Computed values

* Ge₂SbAuTe₅ (space group #156): PBEsol density of states N(E) averaged over approximately EF ± 0.2 eV 0.610 states/eV per atom
* Ti₂BiAlO₆ (space group #123), at a pressure of 10 GPa: r2SCAN unit-cell edge length a 3.840 angstrom, c-axis lattice parameter 7.700 angstrom, mass density 6.254 g/cm³, avg. NN distance rNN 2.067 angstrom, shortest Ti nearest-neighbour distance 1.890 angstrom, longest Ti–X distance (X = first-shell neighbor) 1.960 angstrom